DFT results

the protolytic elimination of H₂ from SiH₂ClN(CH₃)₂ + HCl to form SiHCl₂N(CH₃)₂ in the gas phase was studied in ωB97X-D3(BJ), where its length of the new silicon–chlorine bond in the first reaction product equals 2.04 angstrom, its MBO(Si–Cl) for the new bond in the first product equals 1.17, its Si Hirshfeld charge (first product) equals 0.37 e, its distance between the two newly bonded H atoms in the second product equals 0.76 angstrom and its Mayer BO (new H-H bond, product 2) equals 1.00. Within ωB97X-D3(BJ), the gas-phase exchange reaction of (TMEDA)NiCl₂ with SiH(CH₃)₃ yielding (TMEDA)NiHCl and SiCl(CH₃)₃ (tmeda: tetramethylethylenediamine) is found to have a new Si–Cl bond length in the second product of 2.08 angstrom, a second-product Mayer bond order for the newly created Si–Cl bond of 1.09 and a net charge on Si in the second product from Hirshfeld population analysis of 0.39 e. the reactant complex of the gas-phase insertion SiCl(CH3)3 + GeH2 → CH3Si(CH3)2GeH2Cl (singlet) was studied in ωB97X-D3(BJ), where its interatomic distance R(Si-Cl) for the bond cleaved during the reaction equals 2.12 angstrom, its MBO(Si–Cl) for the bond broken during the reaction equals 0.91, its Si-Ge internuclear distance for the bond formed in going from reactants to products equals 3.84 angstrom, its Mayer bond order of the Si–Ge bond formed in the reaction equals 0.03, its Ge-Cl internuclear distance for the bond formed in going from reactants to products equals 2.62 angstrom and its Mayer bond order of the Ge–Cl bond formed in the reaction equals 0.32. the reaction HfCl₄(g) + Si₂Cl₆(g) → Hf(SiCl₃)Cl₃(g) + SiCl₄(g) was studied in ωB97X-D3(BJ), where its new Si–Cl bond length in the second product equals 2.02 angstrom, its second-product Mayer bond order for the newly created Si–Cl bond equals 1.25 and its net charge on Si in the second product from Hirshfeld population analysis equals 0.34 e. Within ωB97X-D3(BJ), the gas-phase oxidative addition WCp2 + SiH2Cl2 → W(SiH2Cl)Cp2Cl is found to have a product Si-Cl distance for the bond that was broken of 2.88 angstrom, a Mayer's bond order for the ruptured silicon-chlorine bond in the reaction product of 0.12, a d(W–Si) of the new bond in the product of 2.50 angstrom, a MBO of the newly formed W–Si bond in the product of 0.85, a d(W–Cl) of the new bond in the product of 2.46 angstrom and a MBO of the newly formed W–Cl bond in the product of 0.80. Within ωB97X-D3(BJ), the gas-phase insertion SiHCl3 + GeH2 → GeH2ClSiHCl2 is found to have a product Si-Cl distance for the bond that was broken of 3.59 angstrom, a Mayer's bond order for the ruptured silicon-chlorine bond in the reaction product of 0.04, a d(Si–Ge) of the new bond in the product of 2.36 angstrom, a MBO of the newly formed Si–Ge bond in the product of 0.92, a d(Ge–Cl) of the new bond in the product of 2.16 angstrom and a MBO of the newly formed Ge–Cl bond in the product of 1.00. Within ωB97X-D3(BJ), the TS for the homogeneous vapor-phase exchange of ligands that converts SiCl₂(CH₃)₂ and Al(CH₃)₃ into SiCl(CH₃)₃ and Al(CH₃)₂Cl (singlet path) is found to have a bond-breaking Si···Cl distance of 2.38 angstrom, a MBO(Si–Cl) for the breaking bond of 0.59, a bond-breaking Al···C distance of 2.13 angstrom, a MBO(Al–C) for the breaking bond of 0.49, a length of the developing silicon–carbon bond of 2.15 angstrom and a Mayer bond index for the forming Si-C bond of 0.69. the reactant complex of the gas-phase ligand exchange Ta(CH3)3Cl2 + SiH3N(CH3)2 → Ta(N(CH3)2)(CH3)3Cl + SiH3Cl (singlet) was studied in ωB97X-D3(BJ), where its Si-Cl internuclear distance for the bond formed in going from reactants to products equals 3.54 angstrom and its Mayer bond order of the Si–Cl bond formed in the reaction equals 0.02. the transition state of the gas-phase oxidative addition Rh(C2H4)2(acac) + SiH2Cl2 → Rh(SiH2Cl)(C2H4)2(acac)Cl (singlet path; acac: acetylacetonate) was studied in ωB97X-D3(BJ), where its bond-breaking Si···Cl distance equals 2.24 angstrom, its MBO(Si–Cl) for the breaking bond equals 0.73, its length of the developing rhodium–silicon bond equals 2.50 angstrom, its Mayer bond index for the forming Rh-Si bond equals 0.56, its length of the developing rhodium–chlorine bond equals 2.42 angstrom and its Mayer bond index for the forming Rh-Cl bond equals 0.53. Within ωB97X-D3(BJ), the protolytic elimination of HCl from SiHCl(OH)₂ + H₂O to form SiH(OH)₃ in the gas phase is found to have a R_Si–Cl (reacting bond in reactant 1) of 2.06 angstrom, a Si–Cl Mayer bond order in the first reactant (reacting bond) of 1.13, an atomic charge of Si in the first reactant from Hirshfeld population analysis of 0.47 e, a d(H–O) of the reacting bond in the second reactant of 0.96 angstrom and a Mayer bond order of the reacting H-O bond in the second reactant of 1.00. the transition state of the gas-phase silylation ScCp2Cl + Si2H6 → Sc(SiH3)Cp2 + SiH3Cl (singlet path) was studied in ωB97X-D3(BJ), where its length of the developing silicon–chlorine bond equals 2.21 angstrom and its Mayer bond index for the forming Si-Cl bond equals 0.77.